{"compound": "InNbTeO5(TeO3)", "space_group": "Pca21", "system": "at 600 K", "method": "r2SCAN", "cubic anharmonicity of the forces at classical thermal amplitudes as a percentage of the harmonic term": 20, "100 × τ_4ph⁻¹/τ_total⁻¹ for heat-carrying modes": 23, "coherences' conductivity κ_C as a percentage of total lattice thermal conductivity": 63}
{"compound": "Hf2ZrNi4Sb4", "space_group": "I-42m", "system": "at 300 K", "method": "r2SCAN", "cubic anharmonicity of the forces at classical thermal amplitudes as a percentage of the harmonic term": 13, "100 × τ_4ph⁻¹/τ_total⁻¹ for heat-carrying modes": 2, "coherences' conductivity κ_C as a percentage of total lattice thermal conductivity": 2}
{"compound": "beta-MgCl2", "space_group": "P-3m1", "system": "at 300 K", "method": "r²SCAN+rVV10", "cubic anharmonicity of the forces at classical thermal amplitudes as a percentage of the harmonic term": 20, "100 × τ_4ph⁻¹/τ_total⁻¹ for heat-carrying modes": 8, "coherences' conductivity κ_C as a percentage of total lattice thermal conductivity": 1}
{"compound": "Ti3VN4", "space_group": "Pm-3m, #221", "system": "at 300 K", "method": "r2SCAN", "cubic anharmonicity of the forces at classical thermal amplitudes as a percentage of the harmonic term": 13, "100 × τ_4ph⁻¹/τ_total⁻¹ for heat-carrying modes": 28, "coherences' conductivity κ_C as a percentage of total lattice thermal conductivity": 1}
{"compound": "zircon-type HoPO4", "system": "at 300 K", "method": "r2SCAN", "cubic anharmonicity of the forces at classical thermal amplitudes as a percentage of the harmonic term": 13, "100 × τ_4ph⁻¹/τ_total⁻¹ for heat-carrying modes": 5, "coherences' conductivity κ_C as a percentage of total lattice thermal conductivity": 2}
{"compound": "tetragonal ZrOS", "system": "at 600 K", "method": "r2SCAN", "cubic anharmonicity of the forces at classical thermal amplitudes as a percentage of the harmonic term": 15, "100 × τ_4ph⁻¹/τ_total⁻¹ for heat-carrying modes": 7, "coherences' conductivity κ_C as a percentage of total lattice thermal conductivity": 4}
{"compound": "Al(SO4)F", "space_group": "C2/c, #15", "system": "at 600 K", "method": "r2SCAN", "cubic anharmonicity of the forces at classical thermal amplitudes as a percentage of the harmonic term": 17, "100 × τ_4ph⁻¹/τ_total⁻¹ for heat-carrying modes": 31, "coherences' conductivity κ_C as a percentage of total lattice thermal conductivity": 19}
{"compound": "MgInF5", "space_group": "C2/c, #15", "system": "at 300 K", "method": "r2SCAN", "cubic anharmonicity of the forces at classical thermal amplitudes as a percentage of the harmonic term": 20, "100 × τ_4ph⁻¹/τ_total⁻¹ for heat-carrying modes": 21, "coherences' conductivity κ_C as a percentage of total lattice thermal conductivity": 20}